Computed values

Ge2NbTi in Amm2 by PBEsol -> volume per atom 16 Å^3/atom
Pd3In2MnO8 in P-1 by r2SCAN -> highest spin magnetic moment among all atomic sites 3.810 μB
BrCrS in Pmmn by rev-vdW-DF2 (remark: doubtful: the gap is so narrow that the bands may be inverted) -> hole eff. mass (directional harmonic avg.) 0.409 mₑ
ordered Hf0.5Zr0.5N in C2/m, uniaxial [100] strain of +1% by PBE -> cell length a 10.81 Å, lattice parameter b 3.217 Å, cell parameter along the c axis 11.17 Å, density ρ 10.34 g/cm³, average nearest-neighbor distance 2.264 Å, shortest N nearest-neighbour distance 2.249 Å
Ag3Sn in Pm-3m by SevenNet-l3i5 (machine-learned potential) -> ΔE_f 0.0 eV/atom; vs observed: Ag3Sn (ε, Pmmn): formation enthalpy -16.7 kJ/mol, or -0.0433 eV/atom (298 K, nominal composition Ag0.744Sn0.256, tin solution calorimetry)
zinc-blende CuI by GFN1-xTB (tight binding) -> hole eff. mass (directional harmonic avg.) 0.831 mₑ; vs observed: hole mass 1.4 m_e (from emission band temperature shift, exciton-electron collision emission)
FeLaSi in P4/nmm, under uniaxial strain of +1% in the [110] direction, other dimensions fixed by MACE-MPA-0 (machine-learned potential) -> E_strained − E_unstrained 0.948 meV per atom, uniaxial stress (+ tensile, − compressive) 1.525 GPa
Al2BiLaO6 in P42/mcm, (001) in-plane biaxial strain of -2% by PET-OMat-S (machine-learned potential) -> volume per atom 11 Å^3/atom